{"formula": "amorphous In-Ga-Zn oxide (In:Ga:Zn = 3:1:2)", "case": "O atom (bonded to 2 In and 2 Zn; 3.52 Å from the defect) at an O vacancy holding two H (charge +2; as one H on metal and a hydroxyl; the missing O was bonded to 4 In; nearest metals In at 2.1 Å, In at 2.3 Å, In at 2.3 Å, In at 2.6 Å and Ga at 3.5 Å)", "xc": "LAK on r2SCAN geometries", "remark": "such values missed their lab check; a learned potential made the glass", "oxygen-17 quadrupolar coupling C_Q [MHz]": 1.22}
{"formula": "shorted capacitor of monoclinic (P21/c) ZrO2 (001) between Ni(001) electrodes", "case": "8 cation planes, same lattice as the polar phase, twofold axis a lying along the polar phase's long axis, fcc Ni electrodes strained onto the film, abrupt monodomain", "xc": "PBEsol on r2SCAN+rVV10 geometries", "remark": "the same calculation in HSE06 missed its lab check", "interfacial EC − EF (top and bottom average) [eV]": 0.95, "average p-type Schottky barrier height of the two interfaces [eV]": 2.70}
{"formula": "single Bi adatom at an A step (with a square microfacet) of Re(0001)", "xc": "r2SCAN+rVV10", "remark": "this method missed its lab check on barriers", "hopping activation energy on the upper side of the step, on the terrace [eV]": 0.048, "migration barrier along the step bottom, by hopping [eV]": 0.768, "step-descent barrier by hopping, from the upper step edge [eV]": 0.295, "EES (hopping), descent saddle relative to terrace saddle [eV]": 0.322}
{"formula": "H2O* → OH* + H* on a RuSi(110) slab (CsCl type, Ru/Si-terminated) with a preadsorbed O coverage of 13.4 nm⁻²", "case": "A = 0.97 nm²", "xc": "r2SCAN+rVV10//rev-vdW-DF2", "remark": "the same calculation in rev-vdW-DF2 missed its lab check on clean surfaces' barriers; the layer has a lower arrangement that the search missed; the surface itself rearranges; the layer rearranges into a higher form than its reference, and a lower one may exist; may include a further rebuilding of the surface", "ETS(covered) − ETS(clean), both relative to the gas phase [eV]": -0.44}
{"formula": "CH3I/HfSi(210) adsorption system (Si-terminated surface, crystal axes chosen so that b < c < a)", "xc": "detailed balance with unit sticking on RPBE//rev-vdW-DF2", "remark": "the same calculation in rev-vdW-DF2 missed its lab check on binding energies", "log10 of the rate constant for desorption in s⁻¹ at 200 °C": 11.5, "log10 of the rate constant for desorption in s⁻¹ at 300 °C": 12.1, "log10 of the rate constant for desorption in s⁻¹ at 400 °C": 12.4}
{"formula": "Si-Si oxidation by ClO⁻(aq) at SiH(OH)-Si (edge of H-passivated Si10 cage, Si(100) cluster model)", "case": "3 additional explicit water molecules, 1 M etchant, stepwise oxidation", "xc": "ωB97M-V/SMD//B3LYP-D4", "remark": "this method missed its lab check; the change with temperature is unreliable; only the oxidant's O transfer was searched, and its Cl transfer may be much faster", "activation free energy at 80 °C (largest rise from the reactants or any earlier minimum) [kJ mol⁻¹]": 49.2, "per-bond log10 TST rate (rate in s⁻¹) for 1 M etchant at T = 80 °C": 5.6}
{"formula": "HfO2(001) (monoclinic, hydroxylated, bridging OH at 7.6 nm⁻²)", "case": "C atom (in C12H29N3Ta; bonded to 2 H, N and C; one of 4 alike) of the adsorbed product of the step O-H* + Ta(NtBu)(NEt2)3 → O-Ta(NtBu)(NEt2)2* + HNEt2, 0.95 nm⁻² coverage", "xc": "PBEsol ΔSCF on r2SCAN+rVV10 geometries", "remark": "not checked against measurements; the product may have lower forms", "core-level C 1s binding-energy shift (relative to C bonded to 2 H, N and C in gaseous Ta(NtBu)(NEt2)3, a mean over 6 such atoms) [eV]": -0.50}
{"formula": "Al(C2H5)2Cl adsorbate on Ni2Al3(10-11), Al-terminated", "xc": "detailed balance with unit sticking on rev-vdW-DF2", "remark": "this method missed its lab check on binding energies", "log10 of the rate constant for desorption in s⁻¹ at 200 °C": -1.9, "log10 of the rate constant for desorption in s⁻¹ at 300 °C": 1.4, "log10 of the rate constant for desorption in s⁻¹ at 400 °C": 3.7}
{"formula": "Zn on Si's site near the interface of pseudomorphic Si0.75Ge0.25 on Si(001)", "case": "Δz = 2.0 Å into Si from interface 1, site with coordination 4 (all Si)", "xc": "r²SCAN", "remark": "one site in one model; a charge may be bound only by the small cell; the same calculation in HSE06 missed its lab check", "effective correlation energy U for defect charge q = +1 [eV]": 0.08, "effective correlation energy U for defect charge q = 0 [eV]": 0.19}
{"formula": "Ca-substituted wurtzite ZnS (41.7% cation-site substitution)", "case": "stress-free, Zn28Ca20S48 SQS supercell, one configuration", "xc": "HSE06", "remark": "not checked against measurements", "c-axis longitudinal acoustic velocity with piezoelectric stiffening [km s⁻¹]": 4.80}
{"formula": "Si", "case": "Ga-vacancy complex (Ga_{Si}–V_{Si}), most stable geometry for each charge state", "xc": "HSE06", "remark": "it may have changed its form; a charge isn't stable at this strain", "ΔEf at -2% biaxial strain in the (001) plane, lowest-energy defect orientation, q = +1, EF = E_VBM [meV]": -114}
{"formula": "a-InGaZnO (In:Ga:Zn = 1:4:1)", "case": "Ga atom (neighbours O at 1.84, 1.86 and 1.94 Å; H at 1.58 Å; nearest metal Ga at 3.09 Å; 1.58 Å from the defect) at an O vacancy holding one H (charge +1; as H on metal; the missing O was bonded to 2 Ga and 1 Zn; nearest metals Ga at 1.7 Å, Ga at 2.2 Å, Zn at 2.7 Å, Ga at 2.9 Å and Ga at 3.5 Å)", "xc": "r2SCAN ΔSCF", "remark": "not checked against measurements; a learned potential made the glass; without the cell's charged background, about 0.2 eV higher per unit of positive charge", "Ga 2p core-level shift (CLS) from the mean Ga binding energy in the pristine film [eV]": 0.14}
{"formula": "five-coordinate site of GaF3(01-12)", "case": "reaction Ga* + 3 F* + Htfac(g) → Ga vacancy + GaF2(tfac)(g) + HF(g) (tfac = trifluoroacetylacetonate) at a top Ga atom (originally bonded to 5 F), cell area 2.01 nm²", "xc": "rev-vdW-DF2//r2SCAN+rVV10", "remark": "r2SCAN+rVV10 missed its lab check on which materials etch", "overall reaction energy, normalized per atom removed [eV]": 2.98}
{"formula": "trigonal W2C", "sg": "#162", "case": "interstitial Li atom (Li_{i})", "xc": "optB86b-vdW on r2SCAN geometries", "remark": "not checked against measurements", "dissolution energy of Li, referenced to bulk Li [eV]": 2.62}
{"formula": "reaction Rh(Me-amd)(CO)2* → Rh(Me-amd)(CO)* + CO* on Rh(111) precovered with 15.9 Zn per nm²", "case": "1.57 nm² cell, Me-amd: N,N'-dimethylacetamidinate", "xc": "r2SCAN+rVV10//rev-vdW-DF2", "remark": "the same calculation in rev-vdW-DF2 missed its lab check on clean surfaces' barriers; the barrier may be too high, as the path starts above the reactants' lowest state; the slab's lower magnetic state isn't used", "reaction barrier measured from the adsorbed reactant [eV]": 0.87, "transition-state level on the energy profile, with the gas-phase reactant as zero [eV]": -0.86, "ETS(covered) − ETS(clean), both relative to the gas phase [eV]": 3.10}
{"formula": "amorphous InZnO_x (In/Zn = 1/2)", "case": "In atom (with a share of the trapped electrons; neighbours O at 2.13, 2.16, 2.16, 2.22 and 2.25 Å; nearest metal Zn at 2.88 Å; 2.53 Å from the defect) at interstitial H (charge -1; as a hydroxyl; nearest metals Zn at 2.4 Å, In at 2.5 Å, Zn at 2.6 Å, In at 2.7 Å and Zn at 2.7 Å)", "xc": "r²SCAN", "remark": "a learned potential made the glass; it may ionize in a larger cell; metals trap two of the electrons, and in HSE06 such forms are almost never as stable as charge +1", "sphere-projected s population difference for the same atom (defective minus defect-free)": 0.05}
{"formula": "Rh(SO4)(H2O)5⁺ (aq)", "case": "octahedral, singlet, ligand bound by 1 sulfuryl O; ligand, in any protonation state: sulfate", "xc": "ωB97M-V/SMD//B3LYP-D4 with no outer waters", "Rh–ligand sulphuryl O Wiberg bond index": 0.46, "minimum rhodium–water Wiberg bond index": 0.31, "max. WBI(Rh–OH2)": 0.39}
{"formula": "oxidation of the Ga–As bond in the GaAs cluster model Ga(OH)2(H2O)-AsH2 by Br2 in aqueous solution", "case": "3 extra explicit H2O, [etchant] = 1 M, multistep oxidation, not the lowest path found", "xc": "ωB97M-V/SMD//B3LYP-D4", "remark": "this method missed its lab check; rough, as a constrained structure stands in for a saddle; the metal has fewer neighbors than in many solids, so may react far more easily than its film; the metal may hold too few waters; ωB97M-V's barriers on metals are below measured ones", "activation free energy at 25 °C (largest rise from the reactants or any earlier minimum) [kJ mol⁻¹]": 12.9}
{"formula": "(110)-oriented MgF2 surface", "case": "reaction Mg* + 2 F* + Hacnac(g) → Mg vacancy + MgF(acnac)(g) + HF(g) (acnac = 4-iminopent-2-en-2-olate) at a top Mg atom (originally bonded to 5 F), cell area 1.58 nm²", "xc": "HSE06-D3(BJ)//r2SCAN+rVV10", "remark": "r2SCAN+rVV10 missed its lab check on which materials etch", "overall reaction energy, normalized per atom removed [eV]": 5.28}
{"formula": "clean TiN(100)", "case": "surface Ti atom (bonded to 5 N, and to Cl of the adsorbate; level with the adsorbate-free surface's top heavy atom; one of 4 alike) beside the adsorbed product of the step TaCl5 → TaCl4* + Cl*, 0.86 nm⁻² coverage", "xc": "r2SCAN on r2SCAN+rVV10 geometries", "remark": "the product may have lower forms", "ground-state Bader charge of Ti [e]": 1.79, "final-state Bader charge of Ti, including the core-hole charge [e]": 1.42, "initial-state ΔBE(Ti 2p3/2) range across like atoms (max − min) [eV]": 0.08}
{"formula": "Hf0.75Zr0.25O2 in the tetragonal P42/nmc structure with Gd replacing 12.5% of the cations, charge-balanced by vacancies on 3.12% of the O sites", "case": "stress-free, Hf21Zr7Gd4O62 SQS supercell, one configuration", "xc": "HSE06 on r2SCAN+rVV10 geometries", "remark": "not checked against measurements; nearer to cubic than to tetragonal; 4f levels left out", "energy of the highest filled state with respect to the polar Pca2_1 phase's, with the anions as the alignment reference [eV]": -0.01, "anion-aligned conduction band edge, with the polar Pca21 phase's conduction band edge as zero [eV]": 0.39}
{"formula": "cubic Ag", "sg": "#225", "case": "In-Ni complex formed by replacing two Ag atoms with one In and one Ni, cell with 108 lattice sites, actual separation 4.12 Å, nominal site separation 4.11 Å, 4 mutual host neighbours", "xc": "r²SCAN", "remark": "this method missed its lab check on indium's pairs in Cu and Ag; may not be converged with the k-mesh", "binding energy of the complex (positive if association is favoured) [eV]": -0.029}
{"formula": "rutile SnO2", "case": "Cr at the Sn position (Cr_{Sn}), charge +2, spin 1, about C2v symmetry, nucleus: Cr with 6 O at 1.67 to 2.26 Å, part of the defect and with the most spin", "xc": "DD-PBE0 on HSE06 geometries", "remark": "transition-metal guests' couplings missed their lab check; the orbital term is left out, and may be large", "⁵³Cr isotropic hyperfine parameter a [MHz]": 13.9, "anisotropic hyperfine constant b of ⁵³Cr (A∥ = a + 2b) [MHz]": 13.5}
{"formula": "amorphous Al2O3 with 7.2 OH per nm²", "case": "C atom (bonded to N and 3 C; C-N 1.46 Å, C-C 1.53 to 1.54 Å) of intact adsorbed Mo(NtBu)2(NMe2)2, coverage 0.45 per nm²", "xc": "HSE06 ΔSCF on r2SCAN+rVV10 geometries", "remark": "not checked against measurements; one small patch, and a learned potential made the glass; the surface is metastable, as it has a lower form; at best metastable, as a reacted form is lower; a bond of the surface opens", "core-level C 1s binding-energy shift (relative to C bonded to N and 3 C in gaseous Mo(NtBu)2(NMe2)2) [eV]": 0.35}
{"formula": "the second intermediate in the aqueous cleavage of the Al-As bond of AlCl2(H2O)-AsH2 (a cluster model of AlAs) by H3PO4", "case": "3 further explicit waters, etchant at 1 mol/L, a path on which the metal first binds the new group; at this point: with the bond whole and a new group other than water on the metal", "xc": "ωB97M-V/SMD//B3LYP-D4", "Al-As Wiberg bond order (bond to the leaving group)": 0.44, "central Al atomic charge (IAO) [e]": 1.09, "leaving As atom charge (IAO) [e]": 0.28}
{"formula": "hexagonal La2O3", "sg": "#164", "case": "defect pair of Si at the La position and an O vacancy (Si_{La}–V_{O}), charge 0, spin 1/2, on the O site with 4 La at a mean 2.39 Å, about Cs symmetry, nucleus: Si with 3 O at 1.71 to 1.74 Å, part of the defect, 3.96 Å from the atom with the most spin", "xc": "PBEsol on HSE06 geometries", "remark": "this charge is never the stable one", "spin density integrated over the atom's Voronoi cell [electrons]": 0.009}
{"formula": "monoclinic ZrO2", "case": "Mo at the Zr position (Mo_{Zr}), charge 0, spin 1, about C1 symmetry, nucleus: O with 1 Mo at 2.02 Å and 2 Zr at 2.07 to 2.17 Å, 2.02 Å from the atom with the most spin", "xc": "r2SCAN on HSE06 geometries", "remark": "in a test radical the isotropic part was over 25% off the all-electron value", "a_iso(¹⁷O) [MHz]": -3.99, "axial component of the ¹⁷O hyperfine tensor, (A∥ − A_iso)/2 [MHz]": -2.34}
{"formula": "Au at the coincidence interface of Mo(110) with bcc Ta(110)", "case": "one solute atom per 0.63 nm², matched at 9:8 surface cells, rotated by 19.5°, Ta strained by 1.1% and 1.1%", "xc": "r²SCAN", "remark": "not checked against measurements; an idealized interface, with no sites tried inside the Ta; an atom of the conductor has entered the other material", "free-surface segregation energy E_seg (substitutional site in bulk Mo → Ta fracture surface, negative if bound) [eV]": -3.47}
{"formula": "etch reaction of SiH(OH)2-SiH3 with NH4⁺/F⁻ (silicon cluster model, Si-Si bond breaking, aqueous)", "case": "explicit solvation by 3 extra waters, 1 molar etchant in preassociated form, associative channel", "xc": "ωB97M-V/SMD//B3LYP-D4", "remark": "this method missed its lab check; in ωB97M-V/SMD it lies below a neighboring minimum, so is no barrier from that side", "Gibbs free energy of TS3 (H transfer) relative to the separated reactants at 25 °C [kJ mol⁻¹]": 24.2}
{"formula": "amorphous InGaZnO4 with 6.9 OH per nm²", "case": "band of the Ga-O stretch of OH bonded to Ga (mixed with the bend of OH bonded to two Zn; the lower in wavenumber of 2 such; one mode per cell) at the reacting site before the step O-HfCl3* + H2O → O-HfCl2(OH)* + HCl (earlier: HfCl4 binds at O-H and loses Cl as HCl), 1.2 nm² cell", "xc": "r2SCAN+rVV10", "remark": "not checked against measurements; one small patch, and a learned potential made the glass; other bonds also changed, which the equation doesn't show", "out-of-plane IR intensity per cell [km/mol]": 24}
{"formula": "cubic TiC", "sg": "#225", "case": "O at a vacancy trap on the C sublattice", "xc": "r²SCAN", "remark": "not checked against measurements", "log10 of the vacancy concentration per host atom required to trap 50% of the O at 100 °C": -56.0, "log10 of the vacancy concentration per host atom required to trap 50% of the O at 400 °C": -30.8, "log10 of the vacancy concentration per host atom required to trap 50% of the O at 800 °C": -19.1}
{"formula": "elementary step SiI2* → SiI* + I* on the Si-terminated (10-12) surface of TaSi2 at a preadsorbed Si coverage of 15.7 nm⁻²", "case": "A = 1.53 nm²", "xc": "harmonic transition-state theory on rev-vdW-DF2", "remark": "this method missed its lab check on clean surfaces' barriers; the surface itself rearranges; the layer rearranges into a lower form than its reference; the barrier may be too high, as the path starts above the reactants' lowest state; counts from the reactant's rearranged layer; the top may be too high, as its layer is in a higher form than the reactant's; the layer is metastable", "log10 of the forward rate constant in s⁻¹ at 200 °C": 8.7, "log10 of the forward rate constant in s⁻¹ at 300 °C": 9.4, "log10 of the forward rate constant in s⁻¹ at 400 °C": 9.9, "common logarithm of the rate constant of the back reaction in s⁻¹ per site, at 300 °C and unit coverages": 7.1}